First-principles data

Compound, Symmetry, System, Theory, Remark, Result
corundum Al2O3, -, "oxygen diffusion via vacancies, q = +2", HSE06, not checked against measurements, barrier height for a single migration step of 2.53 Å (shortest jump length) 0.98 eV
BeO, P63mc, "P migration by the interstitial mechanism, wurtzite, charge -1", r2SCAN, -, barrier to long-range migration in three dimensions 1.04 eV
SiC, P63mc, "As migration by the interstitial mechanism, 4H, charge +3", r2SCAN, -, "migration barrier in the (0 0 1) plane 2.30 eV; E_m (3D, upper bound) 3.03 eV"
rock-salt ZrN, "Fm-3m, no. 225", vacancy-mediated vanadium diffusion on the zirconium sublattice, r2SCAN, "The lowest form has the vacancy as far from the guest as the definition allows, so they may repel, and be kept together only by the definition", barrier to long-range migration in three dimensions 3.90 eV; max. E_TS over solute jumps 3.16 eV